DFT results

formula & space group & functional & density of states within about 0.2 eV of the Fermi level [states/eV per atom] & mean Fermi velocity [10⁵ m/s] \\
\hline
LiIn2Ge & Fm-3m & DFT-r2SCAN & 0.514 & 6.807 \\
Heusler LiPd₂Ge & - & DFT-PBEsol & 0.443 & 7.204 \\